| Formula | Space group | Method | Remark | Result |
|---|---|---|---|---|
| Ta2ZnC | P63/mmc | r²SCAN | - | optical absorption per unit volume of a small spherical particle in water between 400 and 700 nm 14 μm²/μm³; optical absorption per unit volume of a small spherical particle in water between 700 and 1350 nm 4.7 μm²/μm³ |
| CrAu4 | I4/m | r²SCAN | metallic, and in good metals electrons carry most of the heat | Wiedemann–Franz estimate of the electron thermal conductivity in PBEsol at room temperature 92 W m⁻¹ K⁻¹; ratio of bulk to shear moduli (K/G) 3.86; speed of longitudinal sound waves 3.44 km/s; transverse elastic wave velocity vt 1.51 km/s; average speed of sound 1.70 km/s; ΘD 197 K; amorphous limit of the lattice thermal conductivity 0.54 W m⁻¹ K⁻¹ |
| Np2O(PO4)2 | Cmce | r²SCAN | - | minimum phosphorus–oxygen bond distance d_min 1.51 Å; minimum neptunium–oxygen bond distance d_min 2.07 Å |
| triclinic BaCu₂V₂O₈ | P1̄, no. 2 | r²SCAN | - | conduction-band density-of-states effective mass 12 m₀; effective density of states in the conduction band at room temperature 1e+21 cm^-3; splitting between the lowest CB and the next like-spin CB 1.68 eV; effective mass of holes 16 m₀; valence band DOS mass 19 m₀; 300 K effective density of valence-band states NV 2.1e+21 cm^-3 |